First-principles data

r2SCAN+rVV10 gives Pca2₁ HfO2 with 6.25% Sc on cation sites, compensated by vacancies on 1.56% of O sites (film constrained in plane to the (111) net of the polar phase, biaxially strained by 0%, own lowest-energy orientation, alloy modeled by one Hf30Sc2O63 SQS) (remark: not checked against measurements) an energy referenced to the polar Pca21 film of -0.1 meV per formula unit.
HSE06 on r2SCAN+rVV10 geometries gives monoclinic (P21/c) ZrO2 (clamped to the polar phase's (011) plane at +1% biaxial strain, in its own lowest orientation) (remark: not checked against measurements) an energy referenced to the polar Pca21 film of 55.5 meV per formula unit.
HSE06 on r2SCAN+rVV10 geometries gives Zn-doped antipolar orthorhombic Pbca Hf0.5Zr0.5O2 with 3.12% Zn on the cation sites and 1.56% charge-compensating O vacancies on the O sites (film constrained in plane to the (001) net of the polar phase, biaxially strained by -2%, own lowest-energy orientation, alloy modeled by one Zr16Hf15ZnO63 SQS) (remark: not checked against measurements) an energy referenced to the polar Pca21 film of -41.0 meV per formula unit.
r2SCAN+rVV10 predicts that Sr-doped monoclinic HfO2 (P21/c) with Sr on 6.25% of cation sites and charge-compensating vacancies on 3.12% of O sites (film constrained in plane to the (111) net of the polar phase, biaxially strained by 0%, own lowest-energy orientation, alloy modeled by one Hf30Sr2O62 SQS) (remark: not checked against measurements; the monoclinic phase is strongly distorted) has an energy referenced to the polar Pca21 film of 40.8 meV per formula unit.
r²SCAN gives P42/nmc tetragonal HfO2:N (3.12% of anion sites) with charge-compensating V_O (1.56% of O sites) (lattice-matched to the (111) plane of the polar phase at +2% biaxial strain, in its own lowest-energy orientation, Hf32O61N2 supercell) (remark: the same calculation in r2SCAN+rVV10 missed its lab check; the tetragonal cell is distorted, and is tetragonal only on average) an energy referenced to the polar Pca21 film of 24.4 meV per formula unit.
r2SCAN+rVV10 gives Ga-doped antipolar orthorhombic Pbca ZrO2 with 12.5% Ga on the cation sites and 3.12% charge-compensating O vacancies on the O sites (film constrained in plane to the (111) net of the polar phase, biaxially strained by 0%, own lowest-energy orientation, alloy modeled by one Zr28Ga4O62 SQS) (remark: not checked against measurements; the polar phase is strongly distorted) an energy referenced to the polar Pca21 film of 29.6 meV per formula unit.
PBEsol predicts that Pca2₁ ZrO2 with 12.5% Gd on cation sites, compensated by vacancies on 3.12% of O sites (film constrained in plane to the (001) net of the polar phase, biaxially strained by +2%, own lowest-energy orientation, alloy modeled by one Zr28Gd4O62 SQS) (remark: not checked against measurements; a more distorted form of the stress-free polar phase is lower) has an energy referenced to the polar Pca21 film of -15.7 meV per formula unit.
PBEsol predicts that antipolar orthorhombic (Pbca) Hf0.5Zr0.5O2 with Y on 12.5% of the cation sites and compensating vacancies on 3.12% of the O sites (clamped to the polar phase's (001) plane at +2% biaxial strain, in its own lowest orientation, one quasi-random Hf14Zr14Y4O62 cell) (remark: not checked against measurements) has an energy referenced to the polar Pca21 film of -15.2 meV per formula unit.
PBEsol predicts that Ti-doped antipolar orthorhombic Pbca HfO2 with 12.5% of the cation sites occupied by Ti (film constrained in plane to the (001) net of the polar phase, biaxially strained by 0%, own lowest-energy orientation, alloy modeled by one Hf28Ti4O64 SQS) (remark: not checked against measurements) has an energy referenced to the polar Pca21 film of -10.3 meV per formula unit.
r2SCAN+rVV10 predicts that (La, Nb)-codoped t-ZrO2 (P42/nmc) with dopants on 6.25% and 6.25% of cation sites, respectively (film constrained in plane to the (001) net of the polar phase, biaxially strained by 0%, own lowest-energy orientation, alloy modeled by one Zr28La2Nb2O64 SQS) (remark: this method missed its lab check) has an energy referenced to the polar Pca21 film of 6.0 meV per formula unit.
r²SCAN gives t-ZrO2:Nd (P42/nmc) with 6.25% Nd on the cation sublattice and 1.56% charge-compensating V_O on the O sublattice (film constrained in plane to the (001) net of the polar phase, biaxially strained by -2%, own lowest-energy orientation, alloy modeled by one Zr30Nd2O63 SQS) (remark: the same calculation in r2SCAN+rVV10 missed its lab check) an energy referenced to the polar Pca21 film of -3.0 meV per formula unit.
PBEsol gives tetragonal (P42/nmc) Hf0.5Zr0.5O2 with Ti on 12.5% of the cation sites (clamped to the polar phase's (001) plane at -2% biaxial strain, in its own lowest orientation, one quasi-random Hf14Zr14Ti4O64 cell) (remark: the same calculation in r2SCAN+rVV10 missed its lab check; the tetragonal cell is distorted, and is tetragonal only on average) an energy referenced to the polar Pca21 film of 8.9 meV per formula unit.
HSE06 on r2SCAN+rVV10 geometries gives antipolar orthorhombic (Pbca) HfO2 with Ce on 12.5% of the cation sites (clamped to the polar phase's (111) plane at +2% biaxial strain, in its own lowest orientation, one quasi-random Hf28Ce4O64 cell) (remark: not checked against measurements) an energy referenced to the polar Pca21 film of 7.5 meV per formula unit.
HSE06 on r2SCAN+rVV10 geometries predicts that Y-doped antipolar orthorhombic Pbca HfO2 with 6.25% Y on the cation sites and 1.56% charge-compensating O vacancies on the O sites (film constrained in plane to the (111) net of the polar phase, biaxially strained by -3%, own lowest-energy orientation, alloy modeled by one Hf30Y2O63 SQS) (remark: not checked against measurements) has an energy referenced to the polar Pca21 film of -10.3 meV per formula unit.
LDA gives monoclinic (P21/c) HfO2 with Gd on 6.25% of the cation sites and compensating vacancies on 1.56% of the O sites (clamped to the polar phase's (111) plane at +1% biaxial strain, in its own lowest orientation, one quasi-random Hf30Gd2O63 cell) (remark: not checked against measurements; the monoclinic phase is strongly distorted) an energy referenced to the polar Pca21 film of 65.0 meV per formula unit.
r²SCAN predicts that t-ZrO2:La (P42/nmc) with 12.5% La on the cation sublattice and 3.12% charge-compensating V_O on the O sublattice (film constrained in plane to the (001) net of the polar phase, biaxially strained by 0%, own lowest-energy orientation, alloy modeled by one Zr28La4O62 SQS) (remark: the same calculation in r2SCAN+rVV10 missed its lab check; the polar phase is strongly distorted; the tetragonal cell has distorted in this method) has an energy referenced to the polar Pca21 film of -25.5 meV per formula unit.
HSE06 on r2SCAN+rVV10 geometries gives Pca2₁ HfO2 with 6.25% Er on cation sites, compensated by vacancies on 1.56% of O sites (film constrained in plane to the (111) net of the polar phase, biaxially strained by +2%, own lowest-energy orientation, alloy modeled by one Hf30Er2O63 SQS) (remark: not checked against measurements) an energy referenced to the polar Pca21 film of 0.0 meV per formula unit.
HSE06 on r2SCAN+rVV10 geometries predicts that Sn-doped antipolar orthorhombic Pbca HfO2 with 6.25% of the cation sites occupied by Sn (film constrained in plane to the (111) net of the polar phase, biaxially strained by -2%, own lowest-energy orientation, alloy modeled by one Hf30Sn2O64 SQS) (remark: not checked against measurements) has an energy referenced to the polar Pca21 film of -23.0 meV per formula unit.
r2SCAN+rVV10 gives the non-polar Pbcn phase of HfO2 with 6.25% of the cations replaced by La and 6.25% by Nb (film constrained in plane to the (001) net of the polar phase, biaxially strained by -2%, own lowest-energy orientation, alloy modeled by one Hf28La2Nb2O64 SQS) (remark: not checked against measurements) an energy referenced to the polar Pca21 film of 12.3 meV per formula unit.
HSE06 on r2SCAN+rVV10 geometries gives antipolar orthorhombic (Pbca) HfO2 with Y on 6.25% of the cation sites and Ta on 6.25% of the cation sites (clamped to the polar phase's (001) plane at 0% biaxial strain, in its own lowest orientation, one quasi-random Hf28Y2Ta2O64 cell) (remark: not checked against measurements) an energy referenced to the polar Pca21 film of -10.1 meV per formula unit.
HSE06 on r2SCAN+rVV10 geometries predicts that Hf0.5Zr0.5O2:Sn (Pca2₁, Sn on 6.25% of cation sites) (film constrained in plane to the (001) net of the polar phase, biaxially strained by +2%, own lowest-energy orientation, alloy modeled by one Hf15Zr15Sn2O64 SQS) (remark: not checked against measurements) has an energy referenced to the polar Pca21 film of -12.7 meV per formula unit.
r²SCAN predicts that Pca2₁ ZrO2 with 6.25% Mg on cation sites, compensated by vacancies on 3.12% of O sites (film constrained in plane to the (001) net of the polar phase, biaxially strained by 0%, own lowest-energy orientation, alloy modeled by one Zr30Mg2O62 SQS) (remark: not checked against measurements; the polar phase is strongly distorted; the best-oriented polar phase is strongly distorted) has an energy referenced to the polar Pca21 film of -1.9 meV per formula unit.
LDA predicts that antipolar orthorhombic (Pbca) Hf0.5Zr0.5O2 with Ga on 12.5% of the cation sites and compensating vacancies on 3.12% of the O sites (clamped to the polar phase's (001) plane at 0% biaxial strain, in its own lowest orientation, one quasi-random Hf14Zr14Ga4O62 cell) (remark: not checked against measurements) has an energy referenced to the polar Pca21 film of 16.8 meV per formula unit.
r2SCAN+rVV10 predicts that monoclinic (P21/c) HfO2 with Y on 12.5% of the cation sites and compensating vacancies on 3.12% of the O sites (clamped to the polar phase's (001) plane at -2% biaxial strain, in its own lowest orientation, one quasi-random Hf28Y4O62 cell) (remark: not checked against measurements) has an energy referenced to the polar Pca21 film of -4.7 meV per formula unit.